Simulation summary

At the hybrid DFT (HSE06) level, CuCNSe [P63mc] shows a calculated Eg of 3.1 eV.

According to hybrid DFT (HSE06), Sr2Sn4TeS5 [C2] has a calculated Eg of 1.4 eV.

According to HSEsol, RuPt [Pmma] has a calculated Eg of 0.0 eV.

At the hybrid DFT (HSE06) level, Ca3HgZn2Te6 [P3m1] shows a calculated Eg of 1.3 eV.

According to DFT (r2SCAN), NbIrCoAl [F-43m] has a calculated Eg of 0.0 eV.

At the DFT (PBEsol) level, MgYAuGa [F-43m] shows a calculated Eg of 0.0 eV.

At the hybrid DFT (HSE06) level, Mo2Ru4AgAl [R-3m] shows a calculated Eg of 0.0 eV.

According to hybrid DFT (HSE06), 15R-SiC [R3m] (at 20 GPa) has a calculated Eg of 2.9 eV. When SiC (15R, R3m) at ambient pressure is measured, the band gap is 3.02 eV (0 K).